{"compound": "ordered W₀.₂Mo₀.₈", "space_group": "R3̄m, No. 166", "method": "PBEsol+SOC", "DOS within ~0.2 eV of E_F [states/eV per atom]": 0.566}
{"compound": "Cu3Ge", "space_group": "Pm-3m", "method": "r2SCAN+D3(BJ)+SOC", "DOS within ~0.2 eV of E_F [states/eV per atom]": 0.289, "mean Fermi speed [10⁵ m/s]": 10.38}
{"compound": "tantalum zinc gallium germanide TaZnGaGe", "space_group": "I4̄m2, No. 119", "method": "HISS", "DOS within ~0.2 eV of E_F [states/eV per atom]": 0.274, "mean Fermi speed [10⁵ m/s]": 4.850, "G_Hill [GPa]": 89.39, "polycrystalline Young's modulus (Hill) [GPa]": 223.4, "single-crystal elastic constant C11 [GPa]": 264.7, "single-crystal elastic constant C12 [GPa]": 143.2}
{"compound": "NbMnFe", "space_group": "Imma", "method": "HSE06 hybrid DFT", "DOS within ~0.2 eV of E_F [states/eV per atom]": 0.610, "G_Hill [GPa]": 47.34, "polycrystalline Young's modulus (Hill) [GPa]": 133.8, "isotropic Poisson ratio (VRH)": 0.413, "aggregate compressional wave velocity V_P [km s⁻¹]": 5.962, "transverse elastic wave velocity in the polycrystal [km s⁻¹]": 2.293}
{"compound": "BaLa2Se3", "space_group": "P-3m1", "system": "+2.4% shear strain between [11-20] and [0001]", "method": "r2SCAN meta-GGA", "DOS within ~0.2 eV of E_F [states/eV per atom]": 0.455, "ΔE vs. the undeformed cell [meV/atom]": 2.585, "stress in shear [GPa]": 1.130}
{"compound": "Au-Ag-In compound Au₃Ag₂In", "space_group": "P6̄m2, No. 187", "system": "+1.5% shear strain between [11-20] and [0001]", "method": "r2SCAN meta-GGA", "DOS within ~0.2 eV of E_F [states/eV per atom]": 0.264, "ΔE vs. the undeformed cell [meV/atom]": 0.500, "stress in shear [GPa]": 0.505}
{"compound": "Sn3Ge4C", "space_group": "P3m1", "system": "+1% uniaxial strain along [0001]", "method": "PBEsol+D3(BJ)", "remark": "doubtful", "DOS within ~0.2 eV of E_F [states/eV per atom]": 0.126}
{"compound": "Mo-Al compound MoAl₄", "space_group": "I4/m, No. 87", "method": "optB88-vdW", "DOS within ~0.2 eV of E_F [states/eV per atom]": 0.538}
{"compound": "Ag-Au-Sn compound AgAuSn₈", "space_group": "C222, No. 21", "system": "+2% biaxial strain in the (100) plane, other dimensions held", "method": "BEEF-vdW", "remark": "doubtful: it relaxed to a cell whose proportions differ from the given one's by over 8%", "DOS within ~0.2 eV of E_F [states/eV per atom]": 0.502, "ΔE vs. the undeformed cell [meV/atom]": 6.084, "mean biaxial stress (tension positive) [GPa]": 1.697}
{"compound": "ordered Ti₀.₅Zr₀.₅Ni", "space_group": "Amm2, No. 38", "system": "on the lattice of ScZrNi2", "method": "vdW-DF3-opt1", "DOS within ~0.2 eV of E_F [states/eV per atom]": 0.983, "mean Fermi speed [10⁵ m/s]": 2.445}
{"compound": "Sr-Cu-Ir-In compound Sr₂CuIrIn₄", "space_group": "Amm2, No. 38", "method": "r2SCAN meta-GGA", "DOS within ~0.2 eV of E_F [states/eV per atom]": 0.442}
{"compound": "cubic Laves phase ZrNi₂", "method": "HSE12s", "DOS within ~0.2 eV of E_F [states/eV per atom]": 0.607}